Simulation summary

monoclinic ZrO2 [P21/c], Sn on Zr's site, charge +1, spin 1/2, about C1 symmetry, nucleus: Zr with 7 O at 2.05 to 2.27 Å, 2.27 Å from the atom with the most spin; r²SCAN on HSE06 geometries; e²qQ/h (⁹¹Zr): -31.9 MHz; integrated spin magnetization in the atom's Voronoi volume: -0.013 electrons